PtVGeSi [P4mm] (cell parameters taken from PtNiGeSi) was studied in HSE06, where its density of states within about 0.2 eV of the Fermi level equals 0.495 states/eV per atom and its mean Fermi velocity equals 3.953 10⁵ m/s.
SrMoF6 [Fm-3m] was studied in WC (remark: without LO-TO splitting), where its highest zone-center phonon frequency equals 650 cm⁻¹.
Rh3Ga [Fm-3m] was studied in MACE-MPA-0 (machine-learned potential), where its formation energy equals -0.19 eV per atom.
Cd6SSe4Te [Cm] (at 4.5 GPa) was studied in PET-OMat-S (machine-learned potential), where its volume equals 22.5 Å³ per atom.
TaCoNi₂ [Amm2] ((001) plane strained biaxially by -1.5%) was studied in r2SCAN, where its lattice constant a equals 4.087 Å, its lattice constant b equals 5.108 Å, its lattice constant c equals 8.925 Å, its density equals 12.74 g/cm³, its mean distance to the nearest neighbour equals 2.471 Å and its shortest distance from Ni to its first shell of neighbours equals 2.434 Å.
Within PBEsol, potassium hexaboride (KB₆) [Pm3̄m] is found to have a Poisson's ratio (Hill average) of 0.198, a longitudinal speed of sound in a polycrystal of 10.88 km/s, a transverse speed of sound in a polycrystal of 6.679 km/s and an elastic Debye temperature of 999.5 K.
BaTiP2 [R-3m] (on the lattice of BaHfP2) was studied in r2SCAN, where its elastic constant C13 equals 33.27 GPa, its elastic constant C33 equals 120.9 GPa, its elastic constant C44 equals 43.79 GPa, its Poisson's ratio (Hill average) equals 0.228, its longitudinal speed of sound in a polycrystal equals 4.969 km/s and its transverse speed of sound in a polycrystal equals 2.950 km/s.
V₂MoS₄Se₂ [P3m1] was studied in r2SCAN+rVV10, where its formation energy equals -0.98 eV per atom.